Ag2CuAl [P4/mmm]
functional: EAM (force field)
remark: without LO-TO splitting
top optical phonon: 273 cm-1

SrScAgTe$_{3}$ [C2/m, #12]
functional: MACE-MPA-0+D3(BJ) (machine-learned potential)
remark: without LO-TO splitting
top optical phonon: 206 cm-1

Mn$_{2}$Co$_{4}$AlGe [R$\bar{3}$m, #166]
functional: DFT (PBEsol)
remark: without LO-TO splitting
top optical phonon: 356 cm-1

CaPbHfNbO$_{6}$ [P4/nmm, #129]
functional: MACE-MPA-0 (machine-learned potential)
remark: without LO-TO splitting
top optical phonon: 766 cm-1